Simulation summary

| Crystal | Theory | Remark | Thermochemical threshold Eth(0 K) [eV] |
|---|---|---|---|
| the gas-phase ion-pair formation e⁻ + IO → O⁻ + I⁺ + e⁻ | ωB97M-V//ωB97X-D3(BJ) | not checked against measurements | 11.01 |